Formula & Space group & System & Functional & Ionization energy [eV] \\
\hline
(100) LaSi2TaO8 surface & I-4m2 & t_film = 6.9 Å & HSE06 & 8.34 \\